At the r2SCAN+rVV10 with HSE06 band edges level, a BaZrN2(001) (P4/nmm)/platinum diarsenide (100) (Pa-3) stack (remark: this method missed its lab check) shows a CBO (film − the substrate) of 0.22 eV.
At the r2SCAN level, Cr2CoIr5 (space group Amm2) shows a η of the EFG at Co of 0.27.
At the r2SCAN+rVV10 level, indium(101) deposited on sodium chloride (110) shows an interface spacing of 3.11 Å.
At the r2SCAN level, Cu2Al2Se3S (space group C2) (remark: signs depend on the cell's orientation) shows an electrooptic constant r43 of -0.41 pm/V, an electrooptic constant r41 of -0.39 pm/V, an electrooptic constant r12 of 0.36 pm/V and an electrooptic constant r32 of -0.34 pm/V.